crystal	space group	theory	result
Ba16HgMn7I48	P-1, triclinic	r²SCAN+U+rVV10, without spin-orbit coupling, averaged at 300 K, over all directions	direction-averaged hole mass 8.76 mₑ
Zr2GaSb3	P-4m2, tetragonal	PBEsol	shear elastic modulus 71 GPa; Young's modulus (Y) 172 GPa